compound & space group & method & net magnetic moment μ [Bohr magnetons per atom] \\
\hline
Bi2Sn3Br6 & R-3m & vdW-DF-cx & 0.0 \\
monoclinic Sb2Se2S & P21/m & r2SCAN+rVV10 & 0.0 \\
orthorhombic TlAsTeO6 & Imma & r2SCAN & 0.0 \\
monoclinic BaCaMo2O8 & P2/c & HSE06 & 0.0 \\